First-principles data

| Crystal | Symmetry | Theory | Unscreened plasma energy of the conduction electrons [eV] | Smallest principal Drude plasma energy ħω_p [eV] | Lowest plasmon energy [eV] | Absorptance averaged over the solar spectrum in the opaque limit [%] | Luminous transmittance of a 10 nm thick film [%] | Spectral extent of optical hyperbolicity [eV] |
|---|---|---|---|---|---|---|---|---|
| ScZr | Pnma, No. 62 | r2SCAN | 2.77 | 2.27 | 8.55 | 41 | 20 | 0.00 |